Simulation summary

Formula  Symmetry  System  Theory  Remark  Calculated band gap [eV]  observed
monoclinic CaIn₂C₂  P2/m  in the CaGa₂C₂ lattice  WC  -  0.00  -
HfNbO4  P-4m2  +1.5% uniaxial strain along [100], other dimensions held  PBEsol  -  0.00  -
T′-La₂PdO₄  I4/mmm  -  r2SCAN+rVV10  -  0.00  -
orthorhombic stannous selenide  Pnma  (100) in-plane biaxial strain of +2.4%, no out-of-plane cell relaxation  PBEsol  -  0.66  unstrained SnSe (α, Pnma): band gap 0.86 eV
monoclinic ordered In₂S₁.₅Te₁.₅  C2/m  -2% equibiaxial strain in (100)  rVV10  -  0.00  -
trigonal TaW₂MoSe₈  P3m1  -  PBEsol  -  0.00  -
tetragonal SrPbZr₂O₆  P4/mmm  in the SrCaZr₂O₆ lattice  r2SCAN+rVV10  -  3.62  -
monoclinic NiSnNb₂O₈  C2/m  in the NiSnV₂O₈ lattice  LDA  -  0.94  -
trigonal ordered Mg₀.₃₇₅Zn₀.₆₂₅O  P3m1  P3m1 ordering, 38% unlike pairs  HSE03  -  2.79  -
tetragonal K₃Ta₂NbO₉  P4/mmm  -  HSE06@PBE  -  3.49  -
cubic BaTiO₃ (barium metatitanate)  Pm3̄m  in the SrTiO₃ lattice  PBEsol  -  1.89  unstrained BaTiO3 (Pm-3m): band gap 3.41 eV (thermal gap from high-temperature equilibrium conductivity (above 600 C), conductivity minimum vs PO2)
monoclinic LuScTa₂O₈  Cm  [100] axis strained by -3%, remaining dimensions unchanged  PW91  -  3.52  -
monoclinic ScAlB₂N₄  Pm  in the GaAlB₂N₄ lattice  LDA  -  2.49  -
h-boron nitride  -  uniaxial strain ∥ [11̄00]: -1.6%  HSE06@PBE  -  4.83  unstrained BN (hexagonal, P63/mmc): band gap 6.4 eV (approximate)
tetragonal hafnium(IV) oxide  -  (001) in-plane biaxial strain of -3%, no out-of-plane cell relaxation  HSE06@PBE  -  6.43  unstrained HfO2 (phase not stated): band gap 5.8 eV
Hf3N4  I-43d  -  PBEsol  -  1.76  Hf3N4 (cubic (c-Hf3N4), I-43d): band gap 1.8 eV
orthorhombic LiTiWO₅  Amm2  uniaxial strain ∥ [001]: +1.5%  r2SCAN  -  0.00  -
orthorhombic Pb₂ZrTiO₆ (lead zirconate titanate 50/50)  Pmm2  -  GW (G0W0 from PBE)  doubtful: the step to a band edge, which was taken from another method's bands, may not hold here  3.65  -
rhombohedral ordered Sc₀.₅In₀.₅N  R3̄m  [0001] axis strained by +1.5%, remaining dimensions unchanged  PBE  -  1.75  -
CsGa7  R-3m  +2% uniaxial strain along [0001]  LDA  -  0.00  -
tetragonal zirconium(IV) oxide  -  uniaxial strain ∥ [001]: +3%  GW (G0W0 from PBE)  -  5.68  unstrained ZrO2 (tetragonal, P42/nmc): band gap 5.8 eV
orthorhombic ordered W₀.₂₅Mo₀.₇₅C  Pmm2  +1.6% equibiaxial strain in (001)  rSCAN  -  0.00  -
orthorhombic zinc germanium dinitride  -  -1.5% equibiaxial strain in (100)  PBE  -  1.78  unstrained ZnGeN2 (orthorhombic, Pna21): band gap 3.3 eV (direct)
tetragonal ordered InP₀.₅As₀.₅  P4̄m2  uniaxial strain ∥ [001]: +0.75%  LDA  doubtful: the gap is so narrow that the bands may be crossed or inverted  0.07  -